{"compound": "Cu3 O12 Ta4", "space_group": "Im-3", "method": "r2SCAN meta-GGA", "volume [Å³/atom]": 11.4}